Calculations on Y2Ag4GaSi3 (Amm2) with r2SCAN meta-GGA yield a theoretical band gap of 0.00 eV.
With GGA-PBEsol, we obtain for Ti2N (P63/mmc) (remark: without LO-TO splitting) a top optical phonon of 489 cm⁻¹.